Relaxed structures from a DFT study of these cases:
- a 2-atom Ag cluster on Ru(0001), with a quarter layer of O in hcp hollows (2×2)
- a single Ag adatom on Ru(0001), with a quarter layer of O in hcp hollows (2×2)
- a 3-atom Ag cluster on Ru(0001), with a quarter layer of O in hcp hollows (2×2)
- a 4-atom Ag cluster on Ru(0001), with a quarter layer of O in hcp hollows (2×2)
- a 5-atom Ag cluster on Ru(0001), with a quarter layer of O in hcp hollows (2×2)
- a 6-atom Ag cluster on Ru(0001), with a quarter layer of O in hcp hollows (2×2)

They can include metastable forms and reference structures, such as a clean host or a free molecule. Learned potentials proposed many of the starting structures, and made any amorphous part.

A slab (AgO4Ru64), relaxed in r2SCAN+rVV10 with the first 32 atoms held:
69
Lattice="10.788 0 0 -5.394 9.3427 0 0 0 26" pbc="T T F"
Ru -0.004 1.56 2
Ru 2.693 1.56 2
Ru 5.39 1.56 2
Ru 8.087 1.56 2
Ru -1.353 3.896 2
Ru 1.344 3.896 2
Ru 4.041 3.896 2
Ru 6.738 3.896 2
Ru -2.701 6.231 2
Ru -0.004 6.231 2
Ru 2.693 6.231 2
Ru 5.39 6.231 2
Ru -4.05 8.567 2
Ru -1.353 8.567 2
Ru 1.344 8.567 2
Ru 4.041 8.567 2
Ru 1.344 0.781 4.126
Ru 4.041 0.781 4.126
Ru 6.738 0.781 4.126
Ru 9.435 0.781 4.126
Ru -0.004 3.117 4.126
Ru 2.693 3.117 4.126
Ru 5.39 3.117 4.126
Ru 8.087 3.117 4.126
Ru -1.353 5.453 4.126
Ru 1.344 5.453 4.126
Ru 4.041 5.453 4.126
Ru 6.738 5.453 4.126
Ru -2.701 7.788 4.126
Ru -0.004 7.788 4.126
Ru 2.693 7.788 4.126
Ru 5.39 7.788 4.126
Ru -0.003 1.559 6.218
Ru 5.389 1.559 6.218
Ru -2.701 6.23 6.216
Ru 2.693 6.236 6.225
Ru 2.693 1.531 6.267
Ru 8.087 1.528 6.276
Ru -1.325 3.913 6.264
Ru 1.323 3.909 6.272
Ru 4.063 3.909 6.272
Ru 6.711 3.913 6.264
Ru -0.004 6.203 6.271
Ru 5.39 6.203 6.271
Ru -4.025 8.576 6.268
Ru -1.377 8.576 6.267
Ru 1.363 8.579 6.266
Ru 4.023 8.579 6.266
Ru 2.693 3.116 8.271
Ru 8.087 3.127 8.264
Ru -0.001 7.789 8.271
Ru 5.387 7.788 8.271
Ru 1.435 0.728 8.36
Ru 3.95 0.728 8.36
Ru 6.795 0.739 8.388
Ru 9.378 0.739 8.388
Ru -0.005 3.212 8.373
Ru 5.391 3.212 8.373
Ru -1.274 5.401 8.371
Ru 1.264 5.41 8.37
Ru 4.122 5.41 8.37
Ru 6.659 5.401 8.371
Ru -2.701 7.872 8.365
Ru 2.693 7.877 8.366
O 0.064 1.556 9.511
O 5.322 1.556 9.511
O -2.701 6.226 9.505
O 2.693 6.231 9.502
Ag 8.087 1.724 10.604
